CsBeCl3 in C2/m, No. 12 was studied in PBEsol+D3(BJ), where its electron effective mass equals 0.42 m_e. Pb5S2I6 in C2/m, No. 12 was studied in r²SCAN+rVV10, where its electron effective mass equals 0.45 m_e. Within DFT (r2SCAN), Ba2PbNb2O8 in R-3m, No. 166 is found to have an electron effective mass of 0.85 m_e. Hg4Mg8TeS7Se4 in P3m1 was studied in DFT (r2SCAN), where its electron effective mass equals 0.14 m_e. KAsF6 in C2/m was studied in DFT (r2SCAN), where its electron effective mass equals 0.88 m_e. Within DFT (r2SCAN), KCdSbCl6 in P312, No. 149 (remark: doubtful) is found to have an electron effective mass of 1.19 m_e. Within r²SCAN+D3(BJ), AlGa3TeSeS2 in Cm, No. 8 is found to have an electron effective mass of 0.38 m_e. Within DFT (LDA), a 2D sheet of Cu2MoSe4 in I-42m, No. 121 (1 monolayer) is found to have an electron effective mass of 1.00 m_e. Within r²SCAN-L, Y4Hf2ZrO12 in P1, No. 1 (remark: doubtful) is found to have an electron effective mass of 2.05 m_e. In2Ga2S5Se in C2, No. 5 was studied in DFT (r2SCAN), where its electron effective mass equals 0.08 m_e. AuAlS2 in Ibam, No. 72 was studied in vdW-DF2, where its electron effective mass equals 0.73 m_e. SnGeS2Se2 in Cm, No. 8 was studied in PBEsol+D3(BJ) (remark: doubtful: differences from other cells or methods may come from unequal k-meshes, smearings or other settings), where its electron effective mass equals 0.37 m_e.